1. RuCo2NiSi8 [C2/m], +1% biaxial strain in the (100) plane: PET-OMat-S (machine-learned potential) strain energy Es 1.603 meV/atom, average in-plane stress (σxx + σyy)/2 (tensile > 0) 2.052 GPa